[SevenNet-0 (machine-learned potential)] Ba2Zr3O8 (C2/m), neutral Li interstitial, 26-atom cell, from the pure elements: formation energy = 0.10 eV
[HSE] tetragonal intermetallic Ba2Pt3AuGa4 (P-4m2), neutral V_Pt (5-fold site), 30-atom supercell, elemental reference states (remark: doubtful: it includes the strain energy of another functional's geometry): formation energy = 2.04 eV
[r2SCAN+rVV10] cubic manganese iron silicide Mn3Fe8Si5 (Pm-3m), neutral V_Si (site 2 of 3), 32-atom supercell, elemental reference states (remark: doubtful): formation energy = 4.57 eV
[r2SCAN+rVV10] TaNb3Co8 (P3m1), neutral Co-on-Nb antisite (next to 12 Co, 3 Nb and 1 Ta), 36-atom cell, from the pure elements: formation energy = 0.21 eV